Calculated properties

compound; symmetry; system; theory; result
La₅Si₂Sb; I4/mcm; -; r²SCAN; magnetization M 0.26 μB/atom
Ba₂(CN₂)F₂; P3̄m1; -; r²SCAN; "EFG V_zz (Ba) 6.52 ×10²¹ V/m²; electric field gradient asymmetry η at the barium nucleus 0.00; Ba NQCC (absolute value) 37.2 MHz; highest pure quadrupole resonance frequency of barium 18.6 MHz; EFG V_zz (C) -4.04 ×10²¹ V/m²; electric field gradient asymmetry η at the carbon nucleus 0.00"
TaNi₂Ir; Amm2; -; r²SCAN; mean ε2 over 800–2500 nm (interband only, no Drude term) 40
SrSc₂Pd₉; R3̄m; -; r²SCAN; "mean Sr Bader volume 17.4 Å³; mean Sc Bader volume 12.0 Å³; mean Pd Bader volume 19.1 Å³"
Li3Pu3VS8; R-3m; -; r²SCAN; current spin polarization 100 %
YSc₅In₄; P4/mmm; -; r²SCAN; "mean Y Bader volume 24.2 Å³; mean Sc Bader volume 16.4 Å³; mean In Bader volume 31.9 Å³"
OsCl₂F₃; P1̄; -; r2SCAN+rVV10 shifted to the HSE06 gap; "calculated blueshift of the absorption onset from the bandgap 0.05 eV; direct optical absorption onset E_onset at 10 μm⁻¹ 2.77 eV; optical absorption coefficient for vertical transitions at a wavelength of 589 nm 0.00 per μm; maximum theoretical PV efficiency for a 0.5-micrometer-thick absorber (direct absorption only) 9.4 %"
Nb₁₀Si₃B₃; Fmm2; -; r²SCAN; "bare plasma frequency ω_pl 2.67 eV; Fermi-surface rms average of v_F 4.12 ×10⁵ m/s; product of resistivity and mean free path 30.2 ×10⁻¹⁶ Ω m²; smallest intraband plasma frequency 2.61 eV; largest principal plasma frequency 2.74 eV; ρλ product along the best axis 27.3 ×10⁻¹⁶ Ω m²"
Cr₂Ni₉Al; P4/mmm; -; r²SCAN; "occupation n_3d per Cr atom 5.1; DOS-weighted average of E − E_F over occupied Cr 3d states -2.45 eV; occupation n_3d per Ni atom 8.8; DOS-weighted average of E − E_F over occupied Ni 3d states -2.13 eV; occupation n_3p per Al atom 2.5; DOS-weighted average of E − E_F over occupied Al 3p states -4.38 eV"
NbPt2Be; P4/mmm; -; r²SCAN; "ε′(633 nm) -0.34; imaginary part of the relative permittivity at 633 nm 29"
Hf₂AgAu; P4mm; -; r²SCAN; total DOS at the Fermi energy calculated with SOC 0.49 per eV per atom
Y₂Rh₅B₂Sb; P4/mbm; -; r²SCAN; DOS at E_F 0.28 per eV per atom
MoNi12Zn3; P4/mmm; -; r²SCAN; "rigidity modulus 91.5 GPa; elastic modulus (E) 239 GPa; Poisson's ratio ν 0.31; ρ 9.28 g/cm^3; bulk modulus B 207 GPa; Ranganathan–Ostoja-Starzewski anisotropy index 1.2"
Hf4V2Ga3C3; C2/c; -; r²SCAN; DOS at E_F 0.37 per eV per atom
Nb₇S₁₂; C2/m; -; r2SCAN+rVV10; "occupation n_4d per Nb atom 4.1; occupation n_3p per S atom 4.4; DOS-weighted average of E − E_F over occupied S 3p states -3.56 eV"
Sr₂CuO₂Br₂; I4/mmm; -; r2SCAN+U+rVV10; "d_NN(Cu–O) 1.99 Å; d_NN(Sr–O) 2.59 Å; d_NN(Cu–Br) 3.04 Å"
MgIr; Cmmm; -; r²SCAN; "Im ε_inter at ħω = 0.5 eV 40; Im ε_inter at ħω = 0.75 eV 37; Im ε_inter at ħω = 1 eV 41; Im ε_inter at ħω = 1.25 eV 38; Im ε_inter at ħω = 1.5 eV 26; Im ε_inter at ħω = 2 eV 20"
Y₂GaSe; R3̄m; -; r²SCAN; "L* (CIELAB colour) 71; a* 4; b* value 13; C* 14"
CrFe; Cmme; -; r²SCAN; DOS at E_F 0.67 per eV per atom
C₂H₄AgN₅O₅; Cc; -; r2SCAN+rVV10; "occupation n_2p per N atom 3.3; barycentre of the filled part of the N 2p band referenced to the valence band edge E_v -6.56 eV; occupation n_1s per H atom 0.5; barycentre of the filled part of the H 1s band referenced to the valence band edge E_v -8.35 eV"
Sc2MgZn3; P-3m1; -; r²SCAN; "rigidity modulus 41.7 GPa; elastic modulus (E) 106 GPa; Poisson's ratio ν 0.27; ρ 4.80 g/cm^3; bulk modulus B 75.4 GPa; Ranganathan–Ostoja-Starzewski anisotropy index 1.8"
SmTiGe; I4/mmm; -; r²SCAN; formation energy per atom -0.79 eV per atom
Ga₂SnTe; I4̄2d; -; r2SCAN+rVV10; electron effective mass m* 0.04 m₀
NpP₂S₆; P4₂/m; -; r2SCAN+rVV10; "ab-plane effective electron mass 4.7 m₀; electron m* (∥ c) 33 m₀"
(HBr)(Br₂); P1̄; -; r2SCAN+rVV10; "d_NN(H–Br) 1.46 Å; Br–Br nearest-neighbor distance 2.35 Å"
Ba₅SnBi₂; Pnma; 119Sn Mössbauer parameters; r2SCAN+rVV10; "Sn isomer shift δ (vs. CaSnO₃ or SnO₂) 1.96 mm/s; QS(Sn) -0.72 mm/s; EFG V_zz (Sn) 7.79 ×10²¹ V/m²; electric field gradient asymmetry η at the tin nucleus 0.88"
TaNb₂W; P2/m; -; r²SCAN; "rigidity modulus 50.3 GPa; elastic modulus (E) 140 GPa; Poisson's ratio ν 0.39; ρ 13.2 g/cm^3; bulk modulus B 213 GPa; Ranganathan–Ostoja-Starzewski anisotropy index 0.48"
Ag₂Cr₂O₇; P1̄; -; GW (G₀W₀@r2SCAN); "calculated minimum vertical gap between the valence and conduction bands 2.50 eV; quasiparticle weight at the valence band maximum 0.68; quasiparticle weight at the conduction band minimum 0.68; calculated E_g (with SOC) 2.43 eV; calculated SOC-corrected minimum direct gap 2.48 eV"
MnGa₂Se₄; P4̄2m; -; r2SCAN+rVV10; barycentre of the filled part of the Se 4p band referenced to the valence band edge E_v -2.78 eV
InSnF₅; Immm; -; r²SCAN; formation energy per atom -2.55 eV per atom
MnSb₄Se₇; Cm; -; r2SCAN+rVV10; "hole DOS effective mass 0.58 m₀; valence band effective density of states N_v at 300 K 1.1e+19 per cm³; separation of the two highest valence bands in the VBM spin channel 0.17 eV"
MgSn₃Se₄; R3̄m; -; r2SCAN+rVV10; mean atomic volume 25.4 Å³/atom